{"compound": "thermal ALD of Ru films on a Ru(0001) substrate by alternating pulses of Ru(η4-C4H6)(η6-C6H5Et) and O2", "system": "doses: 10 Pa for 2 s then 100 Pa for 10 s, with 5 s purges, PhEt: ethylbenzene", "method": "a mean-field microkinetic model on RPBE//rev-vdW-DF2 (worse than guessing on published processes)", "remark": "this model missed its lab check; the precursor already loosens a ligand as it lands; the model has no sink for the precursor's carbon, so any that stays limits growth; self-limited growth", "net Ru deposition per ALD cycle at 200 °C [atoms/nm²]": 0.64, "net Ru deposition per ALD cycle at 300 °C [atoms/nm²]": 1.4, "net Ru deposition per ALD cycle at 400 °C [atoms/nm²]": 1.3}
{"compound": "thermally driven ALD of RuSi (pulse order: RuH2(PF3)4, SiH4) on the CsCl-type RuSi(110) surface terminated by ruthenium and silicon", "system": "doses: 10 Pa for 2 s then 100 Pa for 10 s, with 5 s purges", "method": "a mean-field microkinetic model on rev-vdW-DF2 (worse than guessing on published processes)", "remark": "this model missed its lab check; growth from the precursor alone may be false; unlimited, CVD-like growth from an endless supply of gas, off the film's composition", "net Ru deposition per ALD cycle at 200 °C [atoms/nm²]": 1.4, "net Si deposition per ALD cycle at 200 °C [atoms/nm²]": 2.1}